Computed values

When Ti$_{6}$O(010) surface (Cmmm) (8.1 Å film) is calculated with PBEsol, the E$_{surf}$ is 2.73 J/m².
We ran optB88-vdW on AlZr$_{2}$Si$_{2}$ (C2/c) and found that its DOS near E$_{F}$ (about ±0.2 eV) is 0.456 states/eV per atom.
We ran HSE06 on the (110) surface of TlCu3S2 (C2/m) (10.9 Å film) and found that its ionisation energy is 5.10 eV.
We ran r2SCAN on Cr substituting for Mo in Ti3Mo2Ni (P4/mmm) (1 in 8) and found that its ΔE$_{sub}$ is 0.06 eV.
In experiments on Pt3V (phase not stated), the ordered moment is 1 μB (for V, 1.7 K, atomically ordered). We ran HSE12s on TiAl3-type Pt$_{3}$V and found that its DOS near E$_{F}$ (about ±0.4 eV) is 0.573 states/eV per atom, its spin polarisation near the Fermi level is 36.85 % and its largest atomic spin magnetic moment is 2.115 μB.
We ran PBEsol on a neutral missing aluminum atom (v$_\text{Al}$) in Al$_{3}$CuNb$_{2}$ (R$\bar{3}$m) (24-atom cell, from the pure elements) and found that its defect formation enthalpy ΔH$_{f}$ is 3.02 eV.
We ran HSE06 on TaInO$_{4}$ (C2/m) and found that its calculated band gap is 5.16 eV.
When InMg$_{2}$Ca$_{8}$(100) surface (Imm2) (8.2 Å film) is calculated with HSE03, the calculated band gap is 0.00 eV.